Simulation summary

| Crystal | Space group | Theory | Occupied Sb 5p band center relative to the Fermi level [eV] | Arsenic 4s occupation number per atom | Occupied As 4s band center relative to the Fermi level [eV] | Arsenic 4p occupation number per atom | Occupied As 4p band center relative to the Fermi level [eV] |
|---|---|---|---|---|---|---|---|
| Sn3Sb2As | I4/mmm, no. 139 | r2SCAN+rVV10 | -3.07 | 1.7 | -10.55 | 3.6 | -2.82 |